{"formula": "O + RhH(PF3)4 → OH + Rh(PF3)4 (abstraction, gas phase)", "xc": "PBE0-D3(BJ)//ωB97X-D3(BJ)", "remark": "the same calculation in ωB97M-V missed its lab check on transition metals' reaction enthalpies", "heat of reaction ΔH at 298 K [kJ/mol]": -114.0}
{"formula": "gas-phase oxidative addition of CH4 at Rh(hfac)(CO) to form RhH(hfac)(CH3)(CO)", "case": "hfac: hexafluoroacetylacetonate", "xc": "r²SCAN-D4//ωB97X-D3(BJ)", "remark": "the same calculation in ωB97M-V missed its lab check on transition metals' reaction enthalpies; a species has a lower, rearranged form", "heat of reaction ΔH at 298 K [kJ/mol]": -64.2}
{"formula": "vapor-phase GeH2 insertion into a bond of HfI4 producing Hf(GeH2I)I3", "xc": "PW6B95-D3(BJ)//ωB97X-D3(BJ)", "remark": "the same calculation in ωB97M-V missed its lab check on transition metals' reaction enthalpies; the bond is only partly broken in the product", "heat of reaction ΔH at 298 K [kJ/mol]": -122.4}
{"formula": "vapor-phase conversion of RuF5 and Al(C2H5)3 into Ru(C2H5)F4 and Al(C2H5)2F by exchange of ligands", "xc": "CCSD(T)//ωB97X-D3(BJ)", "remark": "not checked against measurements", "heat of reaction ΔH at 298 K [kJ/mol]": -354.0}
{"formula": "gas-phase insertion MoHCp(CO)3 + SiCl2 → Mo(SiHCl2)Cp(CO)3", "xc": "PBE0-D3(BJ)//ωB97X-D3(BJ)", "remark": "the same calculation in ωB97M-V missed its lab check on transition metals' reaction enthalpies", "heat of reaction ΔH at 298 K [kJ/mol]": -212.1}
{"formula": "the gas-phase abstraction MoI4 + SiCl3 → MoI3 + SiCl3I", "xc": "CCSD(T)//ωB97X-D3(BJ)", "remark": "the same calculation in ωB97M-V missed its lab check on transition metals' reaction enthalpies", "heat of reaction ΔH at 298 K [kJ/mol]": -83.1}
{"formula": "the gas-phase ligand exchange TiBr4 + TiCl4 → TiBr3Cl + TiBrCl3", "xc": "CCSD(T)//ωB97X-D3(BJ)", "remark": "not checked against measurements", "heat of reaction ΔH at 298 K [kJ/mol]": 0.5}
{"formula": "gas-phase protonolysis of (EtCp)Rh(CO)2 by HCOOH, giving Rh(HCOO)(CO)2 and EtCpH", "case": "EtCpH: 1-ethylcyclopentadiene", "xc": "PW6B95-D3(BJ)//ωB97X-D3(BJ)", "remark": "the same calculation in ωB97M-V missed its lab check on transition metals' reaction enthalpies", "heat of reaction ΔH at 298 K [kJ/mol]": 71.2}
{"formula": "vapor-phase conversion of SiHCl3 and In(CH3)3 into SiCl3CH3 and InH(CH3)2 by exchange of ligands", "xc": "r²SCAN-D4//ωB97X-D3(BJ)", "remark": "not checked against measurements", "heat of reaction ΔH at 298 K [kJ/mol]": -45.3}
{"formula": "gas-phase N2H4 activation by RuCl2(CO)2 through oxidative addition to yield Ru(NH2)2Cl2(CO)2", "xc": "PW6B95-D3(BJ)//ωB97X-D3(BJ)", "remark": "the same calculation in ωB97M-V missed its lab check on transition metals' reaction enthalpies", "heat of reaction ΔH at 298 K [kJ/mol]": -74.3}
{"formula": "the gas-phase ligand exchange MoO2(acac)2 + Al(CH3)2Cl → MoO2(acac)Cl + Al(acac)(CH3)2", "case": "acac: acetylacetonate", "xc": "PW6B95-D3(BJ)//ωB97X-D3(BJ)", "remark": "not checked against measurements", "heat of reaction ΔH at 298 K [kJ/mol]": -82.8}
{"formula": "the gas-phase oxidative addition RhH(PF3)3 + HI → RhH2I(PF3)3", "xc": "ωB97M-V//ωB97X-D3(BJ)", "remark": "this method missed its lab check on transition metals' reaction enthalpies", "heat of reaction ΔH at 298 K [kJ/mol]": -110.5, "free enthalpy of reaction ΔrG at 100 °C and 1 bar [kJ/mol]": -46.9, "free enthalpy of reaction ΔrG at 200 °C and 1 bar [kJ/mol]": -29.3, "free enthalpy of reaction ΔrG at 300 °C and 1 bar [kJ/mol]": -11.6, "free enthalpy of reaction ΔrG at 400 °C and 1 bar [kJ/mol]": 6.1}